First-principles data

a mean-field microkinetic model on optB88-vdW//rev-vdW-DF2 (worse than guessing on published processes) predicts that thermal ALD of CoSi2 on Si-terminated CoSi2(111) from CoCp(CO)2, then Si3H8 (doses: 10 Pa for 2 s then 100 Pa for 10 s, with 5 s purges) (remark: this model missed its lab check; growth from the precursor alone may be false; the model has no sink for the precursor's carbon, so any that stays limits growth; no growth of CoSi2, with solid C favoured; that may be false, as this functional puts deposition too far uphill; not yet steady) has a net Co growth per cycle (200 °C) of 0.015 atoms/nm² and a net Si growth per cycle (200 °C) of 0.029 atoms/nm².
a mean-field microkinetic model on rev-vdW-DF2 (worse than guessing on published processes) predicts that Co(CO)3(NO)/SiH3N(CH3)2 thermal ALD of CoSi (Co(CO)3(NO) dosed first) on Co/Si-terminated CoSi(100) (doses: 10 Pa for 2 s then 100 Pa for 10 s, with 5 s purges) (remark: this model missed its lab check; growth from the precursor alone may be false; the model has no sink for the precursor's carbon, so any that stays limits growth; saturation is unsure, as dense layers rebuild the surface; unlimited, CVD-like growth from an endless supply of gas, off the film's composition, with solid SiO2 favoured; the precursor alone deposits more if its residues can form a compound) has a net Co growth per cycle (300 °C) of 1.4 atoms/nm², a net Si growth per cycle (300 °C) of 2.7 atoms/nm², a net Co growth per cycle (400 °C) of 2.1 atoms/nm² and a net Si growth per cycle (400 °C) of 4.3 atoms/nm².